SrPbTi2O6 (Fm-3m) / PBEsol (remark: doubtful: it includes the strain energy of another functional's geometry) / mixing energy relative to SrTiO3 and PbTiO3 in the Pm-3m structure -0.609 meV atom⁻¹